Simulation summary

r²SCAN+rVV10 run on single Ru adatom on Ru(0001) with 25% of the surface-layer atoms replaced by W (remark: the added element's arrangement is assumed) finished: distance to the nearest Ru atom (at the easiest hop's saddle) = 2.39 Å, height above the clean surface's outermost atom (at the easiest hop's saddle) = 1.93 Å, Bader charge (at the easiest hop's saddle) = -0.03 e, magnitude of its Hirshfeld spin moment (at the easiest hop's saddle) = 2.03 μB